Calculations on Y2NiCu2 (C2/m) with r²SCAN yield a hyperbolic window width of 0.00 eV and a mean imaginary dielectric constant ε₂ due to interband transitions at wavelengths of 800 to 2500 nm of 41.
With r²SCAN, we obtain for Ni1 S5 Y6 (C2/m, No. 12) a hyperbolic window width of 0.00 eV and a mean imaginary dielectric constant ε₂ due to interband transitions at wavelengths of 800 to 2500 nm of 27.
Calculations on Au2 Pt1 Sc3 (P4/mmm, No. 123) with r²SCAN yield a hyperbolic window width of 0.00 eV and a mean imaginary dielectric constant ε₂ due to interband transitions at wavelengths of 800 to 2500 nm of 17.
Calculations on SrMg2Si (P4/nmm) with r²SCAN yield a hyperbolic window width of 0.18 eV and a mean imaginary dielectric constant ε₂ due to interband transitions at wavelengths of 800 to 2500 nm of 14.
With r²SCAN, we obtain for BaIrAl2 (Cmcm) a hyperbolic window width of 0.00 eV and a mean imaginary dielectric constant ε₂ due to interband transitions at wavelengths of 800 to 2500 nm of 33.
Calculations on Al6 Mg2 Y1 (P6/mmm, No. 191) with r²SCAN yield a hyperbolic window width of 0.00 eV and a mean imaginary dielectric constant ε₂ due to interband transitions at wavelengths of 800 to 2500 nm of 47.
With r2SCAN+rVV10, we obtain for Al1 C3 La3 (Pmma, No. 51) a hyperbolic window width of 0.00 eV and a mean imaginary dielectric constant ε₂ due to interband transitions at wavelengths of 800 to 2500 nm of 18.
Calculations on C8H4Cl2S8 (C2/m) with r2SCAN+rVV10 yield a hyperbolic window width of 0.21 eV and a mean imaginary dielectric constant ε₂ due to interband transitions at wavelengths of 800 to 2500 nm of 4.8.
Calculations on In3 La2 Pt4 Sn1 (P-4m2, No. 115) with r²SCAN yield a hyperbolic window width of 0.00 eV and a mean imaginary dielectric constant ε₂ due to interband transitions at wavelengths of 800 to 2500 nm of 38.
Calculations on Ba1 Ga1 In2 Ru1 (P4/mmm, No. 123) with r²SCAN yield a hyperbolic window width of 0.00 eV and a mean imaginary dielectric constant ε₂ due to interband transitions at wavelengths of 800 to 2500 nm of 7.7.
Calculations on Ga2 In1 Mg4 (R-3m, No. 166) with r²SCAN yield a hyperbolic window width of 0.00 eV and a mean imaginary dielectric constant ε₂ due to interband transitions at wavelengths of 800 to 2500 nm of 55.
With r²SCAN, we obtain for La2 Ni3 P1 (Fmmm, No. 69) a hyperbolic window width of 0.00 eV and a mean imaginary dielectric constant ε₂ due to interband transitions at wavelengths of 800 to 2500 nm of 41.
With r²SCAN, we obtain for Ca5 Mg3 (I4/mcm, No. 140) a hyperbolic window width of 0.00 eV and a mean imaginary dielectric constant ε₂ due to interband transitions at wavelengths of 800 to 2500 nm of 25.
Calculations on La2MgCu4Ga3 (P-4m2) with r²SCAN yield a hyperbolic window width of 0.00 eV and a mean imaginary dielectric constant ε₂ due to interband transitions at wavelengths of 800 to 2500 nm of 44.
Calculations on Ca1 Cu4 Ga8 (I4/mmm, No. 139) with r²SCAN yield a hyperbolic window width of 0.00 eV and a mean imaginary dielectric constant ε₂ due to interband transitions at wavelengths of 800 to 2500 nm of 68.
With r²SCAN, we obtain for Al1 Pd4 Sr1 Zn2 (R-3m, No. 166) a hyperbolic window width of 0.00 eV and a mean imaginary dielectric constant ε₂ due to interband transitions at wavelengths of 800 to 2500 nm of 31.